Simulation summary

Compound	Symmetry	Case	Functional	Result
Ba2SmCu3O7	Pmmm	+2.4% biaxial strain in the (001) plane, other dimensions held	DFT-PBEsol	mean nearest-neighbour distance 2.111 angstrom; minimum distance from Ba to its nearest neighbors 2.788 angstrom; d_max from Ba to its first coordination shell 2.991 angstrom
Y₄Ti₃SnO₁₄	R-3m, #166	shear strain of +4.5% between the [1-100] and [11-20] directions	DFT-r2SCAN	mean nearest-neighbour distance 2.024 angstrom; minimum distance from Sn to its nearest neighbors 2.027 angstrom; d_max from Sn to its first coordination shell 2.071 angstrom
ordered CdS₀.₂Se₀.₄Te₀.₄	R3m, #160	with the lattice vectors of Hg₅SSe₂Te₂	DFT-PBE	mean nearest-neighbour distance 2.712 angstrom; average distance from the Cd site to its 4 nearest neighbors 2.764 angstrom
CSi2	P-3m1	+1.5% uniaxial strain along [11-20], other dimensions held	DFT-PBEsol	mean nearest-neighbour distance 1.915 angstrom; minimum distance from C to its nearest neighbors 1.899 angstrom; d_max from C to its first coordination shell 1.957 angstrom
TaW4C5	P-6m2	+4.5% biaxial strain in the (0001) plane, other dimensions held	DFT-PBEsol	mean nearest-neighbour distance 2.248 angstrom; minimum distance from W to its nearest neighbors 2.227 angstrom; d_max from W to its first coordination shell 2.268 angstrom
ordered SnS₀.₂₅Se₀.₂₅Te₀.₅	Pm, #6	with the lattice vectors of Pb₄SSeTe₂	DFT-r2SCAN	mean nearest-neighbour distance 2.785 angstrom; avg. 1NN shell distance (Sn site) 3.155 angstrom
ordered Ge₀.₇₅Si₀.₂₅O₂	P2, #3	shear strain of +4.5% between the [001] and [010] directions	DFT-PBE	mean nearest-neighbour distance 1.838 angstrom; minimum distance from O to its nearest neighbors 1.777 angstrom; d_max from O to its first coordination shell 2.030 angstrom
AgAlTe₂	P-3m1, #164	+3% (0001) biaxial strain, out-of-plane dimension fixed	DFT-PBE	mean nearest-neighbour distance 2.951 angstrom; minimum distance from Al to its nearest neighbors 2.900 angstrom; d_max from Al to its first coordination shell 2.900 angstrom
NbSSe	-	2D form	DFT-PBEsol	mean nearest-neighbour distance 2.499 angstrom; thickness between the outermost atoms 3.219 angstrom; lattice parameter along the a axis 3.361 angstrom; average distance from the Nb site to its 6 nearest neighbors 2.523 angstrom
BaCaZr2O6	P4/mmm	on the lattice of SrCaZr2O6	DFT-PBE	mean nearest-neighbour distance 2.248 angstrom; average distance from the Ba site to its 12 nearest neighbors 2.958 angstrom
CrSbI	P-6m2, #187	with the lattice vectors of WSbI	rev-vdW-DF2	mean nearest-neighbour distance 2.724 angstrom; average distance from the Cr site to its 6 nearest neighbors 2.724 angstrom
MnZnS₂	Cm, #8	+1% (001) biaxial strain, out-of-plane dimension fixed	DFT-PBE	mean nearest-neighbour distance 2.366 angstrom; minimum distance from Mn to its nearest neighbors 2.358 angstrom; d_max from Mn to its first coordination shell 2.424 angstrom
ordered In₀.₇₅Al₀.₂₅P₀.₇₅Sb₀.₂₅	Pmm2, #25	with the lattice vectors of In₃AlAs₃Sb	DFT-PBEsol	mean nearest-neighbour distance 2.558 angstrom; average distance from the P site to its 4 nearest neighbors 2.603 angstrom
PbSrNb₂O₆	P4/mmm, #123	with the lattice vectors of BaSrNb₂O₆	DFT-r2SCAN	mean nearest-neighbour distance 2.195 angstrom; average distance from the Pb site to its 12 nearest neighbors 2.900 angstrom
AlBO₃	R-3c, #167	with the lattice vectors of CrBO₃	DFT-r2SCAN	mean nearest-neighbour distance 1.516 angstrom; average distance from the Al site to its 6 nearest neighbors 1.993 angstrom
ordered CaZr₀.₅Ti₀.₅O₃	I4/m, #87	with the lattice vectors of Sr₂ZrTiO₆	DFT-PBEsol	mean nearest-neighbour distance 2.090 angstrom; average distance from the Ca site to its 12 nearest neighbors 2.836 angstrom
SbAsN₂	-	2D form, in-plane ε_xx = ε_yy = +0.75%	DFT-PBE	mean nearest-neighbour distance 1.958 angstrom; thickness between the outermost atoms 2.467 angstrom; minimum distance from As to its nearest neighbors 1.904 angstrom; d_max from As to its first coordination shell 1.948 angstrom
HfZrSnS₆	P3m1, #156	with the lattice vectors of HfZrSnSe₆	PBE+D3(BJ)	mean nearest-neighbour distance 2.593 angstrom; average distance from the S site to its 3 nearest neighbors 2.593 angstrom
B19′ NiTi	-	-4.5% (010) biaxial strain, out-of-plane dimension fixed	DFT-PBE	mean nearest-neighbour distance 2.418 angstrom; minimum distance from Ni to its nearest neighbors 2.418 angstrom; d_max from Ni to its first coordination shell 2.795 angstrom
HfReS3Se	P3m1	+1.5% shear strain between [1-100] and [0001]	PBE+D3(BJ)	mean nearest-neighbour distance 2.484 angstrom; minimum distance from Hf to its nearest neighbors 2.504 angstrom; d_max from Hf to its first coordination shell 2.648 angstrom
Fe₅B₂Si	I4/mcm, #140	ε = +1.5% along [001], all other strain components zero	DFT-PBE	mean nearest-neighbour distance 2.113 angstrom; minimum distance from Fe to its nearest neighbors 2.156 angstrom; d_max from Fe to its first coordination shell 2.622 angstrom
ZrGeO₄	Cmmm, #65	-	DFT-PBEsol	mean nearest-neighbour distance 1.942 angstrom; lattice parameter along the a axis 6.537 angstrom; cell length b 6.679 angstrom; c 3.060 angstrom; average distance from the Zr site to its 6 nearest neighbors 2.077 angstrom
SbVTe₄	-	2D form	DFT-PBE	mean nearest-neighbour distance 2.765 angstrom; thickness between the outermost atoms 3.430 angstrom; lattice parameter along the a axis 3.754 angstrom; cell length b 7.315 angstrom; average distance from the Te site to its 3 nearest neighbors 2.858 angstrom
PbBi	P4/mmm, #123	with the lattice vectors of NaBi	DFT-PBE	mean nearest-neighbour distance 3.443 angstrom; average distance from the Pb site to its 12 nearest neighbors 3.453 angstrom
WAlN	P4/nmm	on the lattice of TaAlN	DFT-PBE	mean nearest-neighbour distance 2.378 angstrom; average distance from the W site to its 5 nearest neighbors 2.192 angstrom
Zr4Co7Ge6	Im-3m	+1% uniaxial strain along [110], other dimensions held	DFT-PBE	mean nearest-neighbour distance 2.523 angstrom; minimum distance from Co to its nearest neighbors 2.433 angstrom; d_max from Co to its first coordination shell 2.529 angstrom
Ba₃HfTi₂O₉	P4mm, #99	ε = -3% along [001], all other strain components zero	DFT-PBE	mean nearest-neighbour distance 2.161 angstrom; minimum distance from Hf to its nearest neighbors 2.044 angstrom; d_max from Hf to its first coordination shell 2.102 angstrom
ordered Mg₇Al₀.₅Ga₀.₅	Amm2, #38	shear strain of +4.5% between the [100] and [001] directions	DFT-PBEsol	mean nearest-neighbour distance 3.024 angstrom; minimum distance from Ga to its nearest neighbors 2.981 angstrom; d_max from Ga to its first coordination shell 3.176 angstrom
MoN	P63/mmc	+2% biaxial strain in the (0001) plane, other dimensions held	DFT-PBE	mean nearest-neighbour distance 2.188 angstrom; minimum distance from Mo to its nearest neighbors 2.172 angstrom; d_max from Mo to its first coordination shell 2.235 angstrom
Ir₂GaSb	P-6m2, #187	shear strain of +4.5% between the [11-20] and [1-100] directions	DFT-PBE	mean nearest-neighbour distance 2.630 angstrom; minimum distance from Sb to its nearest neighbors 2.672 angstrom; d_max from Sb to its first coordination shell 2.687 angstrom
HfW₂S₃Se₃	-	2D form, in-plane ε_xx = ε_yy = +0.5%	DFT-PBEsol	mean nearest-neighbour distance 2.461 angstrom; thickness between the outermost atoms 3.493 angstrom; minimum distance from W to its nearest neighbors 2.360 angstrom; d_max from W to its first coordination shell 2.586 angstrom
ordered TiS₀.₅Se₀.₇₅Te₀.₇₅	P3m1, #156	with the lattice vectors of Mo₄S₂Se₃Te₃	PBE+D3(BJ)	mean nearest-neighbour distance 2.534 angstrom; average distance from the Ti site to its 6 nearest neighbors 2.584 angstrom